First-principles data

A neutral Ge-on-Ni antisite (next to 2 Ni, 2 Pd and 6 Si) in PdNi7Ge2Si6 (Pm) (32-atom cell) was studied in DFT-HSE06, where its DOS near E<sub>F</sub> (about ±0.4 eV) equals 0.261 states/eV per atom.